First-principles data

The neutral point defect Au_i in Sn12AuPd6 (space group No. 148) (38-atom cell) was studied in r²SCAN-L (remark: doubtful), where its density of electronic states g(E) within roughly 0.4 eV on either side of the Fermi level equals 0.445 states/eV per atom.
Y8In3GaO2 (space group Pm) was studied in GGA-PBEsol, where its density of electronic states g(E) within roughly 0.4 eV on either side of the Fermi level equals 0.650 states/eV per atom and its Y4In2O–Y4Ga2O mixing energy (P21/m endmembers as reference) equals -2.445 meV per atom.
Within HSE06, the neutral point defect In_Ru (next to 6 In and 3 La) in InRuLa (space group No. 157) (27-atom cell) is found to have a density of electronic states g(E) within roughly 0.4 eV on either side of the Fermi level of 0.552 states/eV per atom.
AlCuLu (space group No. 157) was studied in AM05, where its density of electronic states g(E) within roughly 0.4 eV on either side of the Fermi level equals 0.501 states/eV per atom.
Within r²SCAN, Bi4Rh2Mg (space group No. 166) is found to have a density of electronic states g(E) within roughly 0.4 eV on either side of the Fermi level of 0.501 states/eV per atom.
PdNi3B2 (space group Fmm2) was studied in GGA-PBEsol, where its density of electronic states g(E) within roughly 0.4 eV on either side of the Fermi level equals 0.595 states/eV per atom.
Within vdW-DF-cx, the neutral point defect V_In (5-fold site) in In7Pt2Ca (space group No. 139) (30-atom cell) is found to have a density of electronic states g(E) within roughly 0.4 eV on either side of the Fermi level of 0.406 states/eV per atom.
Mo substituting for Ti (site 1 of 6) in Ti2CN (space group P3m1) (1 in 24) was studied in r²SCAN, where its density of electronic states g(E) within roughly 0.4 eV on either side of the Fermi level equals 0.331 states/eV per atom.
The neutral point defect N_i in TaTi7C4 (space group No. 160) (24-atom cell) was studied in r²SCAN, where its density of electronic states g(E) within roughly 0.4 eV on either side of the Fermi level equals 0.470 states/eV per atom.
MgYZn (space group P31m) was studied in r²SCAN, where its density of electronic states g(E) within roughly 0.4 eV on either side of the Fermi level equals 0.648 states/eV per atom.
Within GGA-PBEsol, CuYSi (space group No. 194) is found to have a density of electronic states g(E) within roughly 0.4 eV on either side of the Fermi level of 0.452 states/eV per atom.
The point defect Ni_Ru (8-fold site) in Ru4NbY3 (space group No. 123) (1 in 16) was studied in r²SCAN, where its density of electronic states g(E) within roughly 0.4 eV on either side of the Fermi level equals 0.452 states/eV per atom.